First-principles data

According to r2SCAN+rVV10, the band of the C-C stretch of CH3 bonded to C (the 2nd highest in wavenumber of 3 such; 2 modes per cell) at the reacting site after the step Cu(acac)2 → Cu(acac)* + acac* on bare Ru(0001) (1.0 nm² cell) (remark: such values missed their lab check in r2SCAN+rVV10; the product may have lower forms) has a min. harmonic freq. in the band of 891 cm⁻¹ and a harmonic wavenumber of the highest mode in the band of 911 cm⁻¹. According to r2SCAN+rVV10, the band of the O-H stretch of weakly hydrogen-bonded OH bonded to Si (2 modes per cell) at the reacting site after the step O-HfCl3* + O → O-HfOCl2* + Cl (earlier: HfCl4 binds at O-H and loses Cl as HCl) on SiO2(101) (α-cristobalite, 4.9 single silanols/nm²) (supercell cross-section 1.6 nm²) (remark: such values missed their lab check in r2SCAN+rVV10; the product may have lower forms) has a min. harmonic freq. in the band of 3756 cm⁻¹ and a harmonic wavenumber of the highest mode in the band of 3779 cm⁻¹. At the r2SCAN+rVV10 level, the band of the antisymmetric C-H stretch of CH3 bonded to C (2 modes per cell) at the reacting site after the step N-H* + Si(nPr)(OMe)3 → N-Si(nPr)(OMe)2* + MeOH on β-Si3N4(0001) surface terminated with 6.0 NH2 and 6.0 NH per nm² (supercell cross-section 1.5 nm²) (remark: such values missed their lab check in r2SCAN+rVV10; the product may have lower forms) shows a min. harmonic freq. in the band of 3074 cm⁻¹ and a harmonic wavenumber of the highest mode in the band of 3082 cm⁻¹. According to r2SCAN+rVV10, the band of the antisymmetric C-H stretch of CH3 bonded to N (2 modes per cell) at the reacting site before the step NMe2* → NMe* + CH3* (earlier: NMe2 is adsorbed alone) on bare Mo(110) (1.1 nm² cell) (remark: such values missed their lab check in r2SCAN+rVV10) has a min. harmonic freq. in the band of 3024 cm⁻¹ and a harmonic wavenumber of the highest mode in the band of 3029 cm⁻¹. At the r2SCAN+rVV10 level, the band of the antisymmetric Si-C stretch of CH3 bonded to Si (mixed with the rock of CH3 bonded to Si; 2 modes per cell) at the reacting site after the step SiMe3(NMe2) → SiMe3* + NMe2* on pristine hexagonal La2O3(0001) (supercell cross-section 1.2 nm²) (remark: such values missed their lab check in r2SCAN+rVV10; the product may have lower forms) shows a min. harmonic freq. in the band of 674 cm⁻¹ and a harmonic wavenumber of the highest mode in the band of 682 cm⁻¹. According to r2SCAN+rVV10, the band of the bend of CH bonded to two C and Ru (mixed with the C-C stretch of CH bonded to two C and Ru; the highest in wavenumber of 6 such; 2 modes per cell) at the reacting site after the step RuCp2 → Ru(C5H5)* + C5H5* on bare W(110) (1.1 nm² cell) (remark: such values missed their lab check in r2SCAN+rVV10; the product may have lower forms) has a min. harmonic freq. in the band of 1443 cm⁻¹ and a harmonic wavenumber of the highest mode in the band of 1449 cm⁻¹. At the r2SCAN+rVV10 level, the band of the antisymmetric N-C stretch of CH3 bonded to N (mixed with the rock of CH3 bonded to N; the 3rd highest in wavenumber of 3 such; 3 modes per cell) at the reacting site after the step Ti(NMe2)4 → Ti(NMe2)3* + NMe2* on bare (111)-oriented Ir (supercell cross-section 1.0 nm²) (remark: such values missed their lab check in r2SCAN+rVV10; the product may have lower forms) shows a min. harmonic freq. in the band of 1014 cm⁻¹ and a harmonic wavenumber of the highest mode in the band of 1032 cm⁻¹.